DFT results

Calculations on a Ga atom (bonded to 4 O; 2.48 Å from the defect) at an O vacancy (charge 0; the missing O was bonded to 1 In and 2 Ga; nearest metals Ga at 1.6 Å, In at 1.7 Å, Ga at 2.5 Å, Zn at 3.0 Å and Ga at 3.5 Å) in a-InGaZnO₄ at a low density of 5.53 g/cm³ with LAK on r²SCAN geometries (remark: such values missed their lab check; a learned potential made the glass) yield a C_Q(⁷¹Ga) of 19.0 MHz.